Calculated properties

DFT (PBEsol) predicts that ZnRhIr₂ in Pmm2 has a bulk modulus of 278 GPa. PET-OMat-S (machine-learned potential) gives PdLaP in I4₁md a bulk modulus of 100 GPa. vdW-DF-C09 predicts that Na2CaGeCl6 in R3 has a bulk modulus of 35 GPa. DFT (PBEsol) predicts that Ba4SSe3 in P4/mmm has a bulk modulus of 42 GPa. WC gives Cs2SrH4 in I4/mmm a bulk modulus of 16 GPa. hybrid DFT (HSE06) predicts that IrPdTi₂La in I4mm has a bulk modulus of 121 GPa. hybrid DFT (HSE06) predicts that LuTaO₄ (lutetium tantalate) in Cmc2₁ has a bulk modulus of 116 GPa. optPBE-vdW gives CsMgAgSe2 in Cmme a bulk modulus of 20 GPa. PET-OMat-S (machine-learned potential) gives Au₂La₂SbP in P3m1 a bulk modulus of 75 GPa. DFT (PBEsol) gives Ir₂CaBaN₂ in P-4m2 a bulk modulus of 121 GPa. HSE06+D3(BJ) predicts that BiLaO₂I₂ in P4mm has a bulk modulus of 40 GPa. DFT (PBEsol) gives SnLa₃O in Pm-3m a bulk modulus of 79 GPa.